MoNbSiC3 (space group P3m1, trigonal), P3m1-type order, 36% pairs of dissimilar atoms by PET-OMat-S (machine-learned potential) (remark: doubtful: a label or description may not fit the structure that was computed) -> energy relative to the P3m1 order with 14% unlike pairs -4.414 meV/atom